DFT results

Task: estimate the r2SCAN result for Mn3TiB4 (Pm) (remark: the magnetic order is undecided).
Answer: net spin moment 0.0 Bohr magnetons per atom

Q: What does r2SCAN give for ZrRaO3 (Pm-3m)?
A: The average volume per atom is 15 Å³/atom.

Task: estimate the r2SCAN+U result for VFe2O5 (C2/c).
Answer: modulus of elasticity in shear 90 GPa and Young's modulus (Y) 235 GPa

Task: estimate the optB86b-vdW result for Y2SnTe7 (Cmmm).
Answer: average volume per atom 31 Å³/atom

Task: estimate the r2SCAN result for Al4Si3O12 (I4122).
Answer: LTC in the direction of easiest heat flow at 300 K from the phonon Boltzmann equation at the r2SCAN level 11.35 W/(m·K)

Q: What does r2SCAN give for Rh2FeSc(112) (P4/mmm)?
A: The work function is 3.8 eV.

Q: What does r2SCAN give for Lu3Sc4MgIr8 (P4/mmm)?
A: The formation enthalpy is -1.0 eV/atom.

Task: estimate the r2SCAN result for pyrochlore AgSbO3.
Answer: net spin moment 0.0 Bohr magnetons per atom

Task: estimate the r2SCAN result for PtI2 (Pmna).
Answer: net spin moment 0.0 Bohr magnetons per atom

Q: What does r2SCAN+rVV10 give for BiLu2Ca7LiS4F16(001) (I4mm)?
A: The specific surface energy is 0.3 J/m².

Task: estimate the r2SCAN result for TiScN2 (R-3m) (wavelength: 633, thickness: 10).
Answer: absolute reflectance anisotropy between polarizations at 633 nm 7 points

Q: What does r2SCAN give for Hf3NdS6 (I41/amd)?
A: The density is 6.46 g/cm^3, the energy relative to competing phases is 89 meV per atom and the N(EF) is 0.32 per eV per atom.

Q: What does Eliashberg theory (on r2SCAN's linear response, with PBEsol's spin-orbit correction) give for Ac3S4 (I-43d) (spin-orbit: if heavy)?
A: The Tc from the isotropic Eliashberg equations using r2SCAN with any SOC correction applied is 18.4 K, the anisotropic Eliashberg Tc (r2SCAN, with any spin-orbit correction) is 18.8 K, the electron-phonon coupling constant λ is 2.33, the Allen–Dynes logarithmic average frequency is 8.8 meV, the r2SCAN electronic specific heat coefficient γ, including any spin-orbit correction is 61.31 mJ/(mol K²) and the defect-free London length λL calculated with r2SCAN, including the spin-orbit correction if any is 184 nm.

Q: What does r2SCAN+U give for VTaO5 (P4/n)?
A: The density is 5.70 g/cm^3 and the energy relative to competing phases is 25 meV per atom.

Task: estimate the HSE06 result for Nb2Bi4SrO11Te (Pmc21).
Answer: computed band gap 0.9 eV

Q: What does r2SCAN give for Al4CoFe2Mn (P4/mmm)?
A: The largest local moment is 3.06 μ_B, the μ_0M_s is 0.20 T, the abs((N_↑ − N_↓)/(N_↑ + N_↓)) at EF is 31 % and the ferromagnetic stabilization energy relative to the lowest competing magnetic order is -36 meV per magnetic atom.

Q: What does r2SCAN+rVV10 give for LuGeSe3 (P-31m)?
A: The formation enthalpy is -1.2 eV/atom.

Task: estimate the r2SCAN result for Cu4MgNb2Te8 (I-4m2) (temperature: 600, carriers: holes, doping: 19).
Answer: longitudinal modulus used as AMSET input 38 GPa

Q: What does r2SCAN give for AlCo3O6 (R3)?
A: The formation enthalpy is -1.8 eV/atom.

Task: estimate the r2SCAN result for LuOF(211) (F-43m).
Answer: specific surface energy 1.2 J/m²

Task: estimate the r2SCAN result for Zn3SeS2 (Cmc21).
Answer: modulus of elasticity in shear 33 GPa and Young's modulus (Y) 87 GPa

Q: What does Boltzmann equation in r2SCAN+U give for K3MoO4 (P-1)?
A: The κC/(κP + κC) at T = 300 K (r2SCAN+U phonon BTE) is 24.17 % and the average phonon linewidth-to-frequency ratio at 300 K from the Boltzmann transport equation with r2SCAN+U is 4.54 %.

Task: estimate the r2SCAN result for Mg3Sc9O2 (P-3m1).
Answer: minimum over directions of the phonon-limited resistivity ρ at 300 K (r2SCAN, with SOC correction if any) 71.67 μΩ cm

Q: What does r2SCAN give for TiCo3O8(111) (P21/c)?
A: The specific surface energy is 1.0 J/m².

Task: estimate the r2SCAN result for the (10-14) surface of PmCu2BS4 (P3121) (remark: 4f levels left out).
Answer: ionization energy 5.3 eV

Task: estimate the the Boltzmann equation for a metal (r2SCAN, scaled by Ziman's formula, with PBEsol's spin-orbit correction) result for ScTe (P63/mmc).
Answer: ρph(77 K) from Ziman's formula (r2SCAN, with any SOC correction) 14.51 μΩ cm

Q: What does r2SCAN+U give for Fe2O3 (Cmc21)?
A: The density is 3.33 g/cm^3 and the energy relative to competing phases is 145 meV per atom.
Measurements on Fe2O3 (hematite, R-3c) find a density of 5.27 g/cm³ (X-ray).

Task: estimate the Meep, on r2SCAN with the gap of G0W0 from r2SCAN result for ScPb2SbO6 (Pa-3) (gap: G0W0, wavelength: 193, period: 100, width: 30, height: 150).
Answer: wire-grid polarizer extinction ratio at 193 nm 36.4 dB and wire-grid polarizer transmittance at 193 nm 18 %

Q: What does r2SCAN+rVV10 give for CdSiN2 (Pna21)?
A: The density is 5.94 g/cm^3 and the atomisation energy per atom is 4.73 eV/atom.

Task: estimate the HSE06 result for Ga4Si3O12 (I-42d).
Answer: computed band gap 5.8 eV

Q: What does optB86b-vdW give for PoSe3 (P2/m) (remark: with spin-orbit coupling)?
A: The energy relative to competing phases is 74 meV per atom.

Q: What does r2SCAN+U+rVV10 give for V3BrCl2F6 (C2/m)?
A: The largest local moment is 1.53 μ_B, the μ_0M_s is 0.00 T and the ferromagnetic stabilization energy relative to the lowest competing magnetic order is -12 meV per magnetic atom.